First-principles data

We ran PBEsol on HSE06 geometries on a Ge-for-Si substitution paired with O in an interstitial position (Ge_Si–O_i) in β-silicon nitride (charge -1, spin 1/2, about C1 symmetry, nucleus: Si with 4 N at 1.72 to 1.75 Å, 2.98 Å from the atom with the most spin) (remark: this charge is never the stable one; the isotropic part lacks core polarization) and found that its ²⁹Si isotropic hyperfine coupling constant is 1.59 MHz and its A_dip(²⁹Si) (A∥ = A_iso + 2A_dip) is -0.58 MHz. We ran DD-PBE0 on HSE06 geometries on S on a lattice site paired with a monovacancy (S_Si–V_Si) in silicon-I (charge +1, spin 1/2, about Cs symmetry, nucleus: Si with 4 Si at 2.35 to 2.36 Å, 5.89 Å from the atom with the most spin) (remark: the isotropic part lacks core polarization) and found that its ²⁹Si isotropic hyperfine coupling constant is -11.6 MHz and its A_dip(²⁹Si) (A∥ = A_iso + 2A_dip) is -1.80 MHz. When a N-for-C substitution paired with N in an interstitial position (N_C–N_i) in 4H-silicon carbide [P6_3mc] (4H polytype, charge +1, spin 1/2, on the quasi-cubic site of C, about Cs symmetry, nucleus: Si with 2 N at 1.67 to 1.85 Å and 2 C at 1.86 Å, 2.45 Å from the atom with the most spin) is calculated with DFT-HSE06 (remark: the isotropic part lacks core polarization), the ²⁹Si isotropic hyperfine coupling constant is -101 MHz and the A_dip(²⁹Si) (A∥ = A_iso + 2A_dip) is -3.53 MHz. When Pt in an interstitial position (Pt_i) in alpha-quartz silica (charge -1, spin 1/2, about C1 symmetry, nucleus: Si with 4 O at 1.66 to 1.86 Å and 1 Pt at 2.20 Å, 2.2 Å from the atom with the most spin) is calculated with PBEsol on HSE06 geometries (remark: this charge is never the stable one; the isotropic part lacks core polarization), the ²⁹Si isotropic hyperfine coupling constant is -66.6 MHz and the A_dip(²⁹Si) (A∥ = A_iso + 2A_dip) is -4.99 MHz.